Computed values

Q: What does ensemble Monte Carlo (on r2SCAN's valleys corrected by HSE06) give for In3AlP4 in P-43m?
A: The transient electron drift velocity averaged over the initial 50 nm at 100 kV/cm and 600 K is 1.82 10⁷ cm/s and the v_drift (electrons, F = 100 kV/cm, T = 600 K) is 0.63 10⁷ cm/s.